Calculated properties

rock-salt ScS [Fm-3m], without spin polarization / PBE / shear modulus G: 53 GPa / E: 134 GPa
GdMnSi [P4/nmm] / r²SCAN / shear modulus G: 59.3 GPa / E: 143 GPa
tetragonal CrB [I41/amd] / PBE / shear modulus G: 230.3 GPa / E: 551 GPa
K35F39 [P2/m], no spin / r²SCAN+rVV10 / shear modulus G: 9.4 GPa / E: 24.6 GPa
CaAu2GaAl [P4/nmm] / r²SCAN / shear modulus G: 27 GPa / E: 73 GPa
ullmannite-type BiIrTe / r²SCAN / shear modulus G: 75 GPa / E: 185 GPa
GdRu2AlC [Cmcm] / r²SCAN / shear modulus G: 57 GPa / E: 153 GPa
ScNiSi [Pnma] / PBE / shear modulus G: 72 GPa / E: 183 GPa
Ta2CuSnAs4 [I-42m], without spin polarization / r²SCAN / shear modulus G: 11 GPa / E: 30 GPa
CaNb2O4 [Pmc21] / r²SCAN / shear modulus G: 77 GPa / E: 200 GPa
TlUO3 [Pm-3m] / r²SCAN / shear modulus G: 64 GPa / E: 169 GPa
GdScTiB6 [P6mm] / r²SCAN / shear modulus G: 200.1 GPa / E: 449 GPa
Pb3O4 [Pbam] / r²SCAN+rVV10 / shear modulus G: 28 GPa / E: 72 GPa
MoF3 [R-3c] / r²SCAN / shear modulus G: 19 GPa / E: 44 GPa
K2SiN2 [Ibam], without spin polarization / r²SCAN+rVV10 / shear modulus G: 22 GPa / E: 58 GPa
NaCaScO3 [C2/m] / r²SCAN / shear modulus G: 84.3 GPa / E: 206 GPa